First-principles data

## In2AlN3 in P3m1, neutral N vacancy (site 2 of 6), 36-atom cell
r²SCAN results
average nearest-neighbor outward relaxation at the defect site: -0.095 Å
largest atomic shift in the host crystal: 0.147 Å

## W3MoS6Te2 in P3m1, neutral S vacancy (site 4 of 6), 36-atom cell
r2SCAN+D3(BJ) results
average nearest-neighbor outward relaxation at the defect site: -0.011 Å
largest atomic shift in the host crystal: 0.060 Å

## Y3PdNiCuAl3 in P3, neutral Y_Al defect, supercell size: 27 atoms
r²SCAN results
average nearest-neighbor outward relaxation at the defect site: 0.104 Å
largest atomic shift in the host crystal: 0.164 Å

## Ti3CuGa3 in C2/m, neutral V_Ga defect (next to 4 Ga and 7 Ti), supercell size: 42 atoms
r²SCAN results
average nearest-neighbor outward relaxation at the defect site: -0.041 Å
largest atomic shift in the host crystal: 0.208 Å